## W<sub>2</sub>SO<sub>9</sub> [Cmmm]
PET-OMAD-S (machine-learned potential) results
mean atomic volume: 13.1 Å^3/atom

## Nb<sub>2</sub>AsP [Imm2], +2% biaxial strain in the (001) plane
DFT-PBE results
remark: without LO-TO splitting
maximum zone-center phonon frequency (no LO-TO splitting): 356 cm^-1

## intermetallic Ag<sub>5</sub>Cu<sub>2</sub>Sn<sub>5</sub> [P3m1]
DFT (r2SCAN) results
computed E<sub>gap</sub>: 0.00 eV

## Ta3Te2Se [P-6m2]
DFT-PBEsol results
mean atomic volume: 19.1 Å^3/atom

## zinc tin oxide (ZnSn<sub>2</sub>O<sub>3</sub>) [P4/nmm]
DFT (LDA) results
formation enthalpy: -1.46 eV/atom

## tantalum niobium nitride (TaNbN<sub>2</sub>) [Pmm2], +2% biaxial strain in the (001) plane
PET-OMat-S (machine-learned potential) results
mean atomic volume: 11.4 Å^3/atom

## AlBNP [P-6m2]
DFT (LDA) results
formation enthalpy: -0.55 eV/atom

## Mg<sub>2</sub>AsH [R-3m], at 10 GPa
CHGNet 0.3.0 (machine-learned potential) results
mean atomic volume: 14.1 Å^3/atom

## TiCrN2 [R-3m], at 3 GPa
MACE-MPA-0 (machine-learned potential) results
mean atomic volume: 8.8 Å^3/atom

## ZrHfGe<sub>2</sub>Si<sub>2</sub> [C2], -1.5% uniaxial strain along [001]
PET-MAD-S 1.6 (machine-learned potential) results
strain energy E<sub>s</sub>: 2.672 meV per atom
σ (uniaxial, tension positive): -3.403 GPa

## Zn<sub>2</sub>SSe [P3m1], +1% biaxial strain in the (0001) plane
DFT-PBEsol results
m<sub>h</sub>* (harmonic average over directions): 0.332 m_0
strain energy E<sub>s</sub>: 1.259 meV per atom
average in-plane stress (σ<sub>xx</sub> + σ<sub>yy</sub>)/2 (tensile > 0): 1.391 GPa

## hafnium titanium molybdenum silicide (HfTiMo<sub>2</sub>Si<sub>4</sub>) [Pm]
DFT-PBEsol results
DOS near E<sub>F</sub> (about ±0.2 eV): 0.679 states/eV per atom

## InSbSTe<sub>2</sub> [R3m]
DFT (LDA) results
formation enthalpy: -0.28 eV/atom

## Pb<sub>3</sub>In<sub>2</sub>O<sub>5</sub>F<sub>2</sub> [I4/mmm]
HSE03 results
computed E<sub>gap</sub>: 2.86 eV

## ZrTaIrZn [P4mm]
rSCAN results
computed E<sub>gap</sub>: 0.00 eV

## MnCo4Ni3 [P-4m2], -2% uniaxial strain along [001]
MEAM (force field) results
strain energy E<sub>s</sub>: 2.131 meV per atom
σ (uniaxial, tension positive): -3.040 GPa

## Cu6ZnBi [Pmm2], -2% biaxial strain in the (010) plane
DFT (r2SCAN) results
longest Cu–X distance (X = first-shell neighbor): 3.427 Å
perpendicular strain ε<sub>⊥</sub> along the (010) normal: 4.279 %

## 2H-SiGe, +2.4% biaxial strain in the (0001) plane
DFT (r2SCAN) results
mean atomic volume: 22.2 Å^3/atom

## niobium tungsten platinum silicide (Nb<sub>3</sub>WPt<sub>4</sub>Si<sub>4</sub>) [Pm]
MACE-MPA-0 (machine-learned potential) results
mean atomic volume: 15.0 Å^3/atom

## indium gallium nitride (InGa<sub>2</sub>N<sub>3</sub>) [P3m1]
DFT-PBEsol results
cell parameter a: 3.293 Å
c-axis lattice parameter: 16.22 Å
theoretical density: 6.458 g/cc
⟨d<sub>NN</sub>⟩: 1.970 Å

## intermetallic Co<sub>6</sub>PtNi [P-6m2], -1.6% uniaxial strain along [0001]
DFT-PBEsol results
mean atomic volume: 11.0 Å^3/atom

## dicobalt germanide [Pnma]
vdW-DF2 results
DOS near E<sub>F</sub> (about ±0.4 eV): 0.983 states/eV per atom
spin polarisation of the electronic states near the Fermi level: -23.96 %
highest spin moment of any atom: 0.652 Bohr magnetons

## MnPd2Cu [Fm-3m]
MS2 results
computed E<sub>gap</sub>: 0.00 eV

## NaYAsBr [R3m], at 4 GPa
DFT (LDA) results
volume strain ε<sub>V</sub>: -9.143 %